First-principles data

A Mo dopant on a B site (MoB) in cubic BP (defect charge +1, spin magnetic moment 2 μ_B) was studied in HSE06 (remark: from a small supercell, whose images affect the defect strongly), where its distance from Mo to P (the 4 nearest P) equals 2.25 Å and its stretching force constant between Mo and P (the 4 nearest P) equals 17.4 eV/Å².
A Mo dopant on a Ga site (MoGa) in zinc-blende GaP (defect charge of -1) was studied in HSE06 (remark: from a small supercell, whose images affect the defect strongly), where its distance from Mo to P (the 4 nearest P) equals 2.34 Å and its stretching force constant between Mo and P (the 4 nearest P) equals 10.2 eV/Å².